Calculations on a Ga$_{Ge}$ center (6-fold site) in Ni$_3$Ge$_2$ (P2/c) (sublattice concentration 1/12) with DFT (r2SCAN) yield a lattice constant a of 3.797 Å, a lattice constant b of 6.673 Å, a lattice constant c of 4.935 Å, a mean distance from the doped site to its 6 nearest neighbours of 2.420 Å and a change in volume per atom of -0.078 %.